First-principles data

crystal & symmetry & theory & remark & ΔE relative to Pc [meV/atom] \\
\hline
HfZrO4 & P21/c & WC & doubtful: it includes the strain energy of another functional's geometry & 49.06 \\
M-type LuTaO4 & - & SCAN & doubtful: it includes the strain energy of another functional's geometry & -31.71 \\
rhombohedral MgZnO2 & R-3m & PET-MAD-S 1.6 (machine-learned potential) & - & -4.31 \\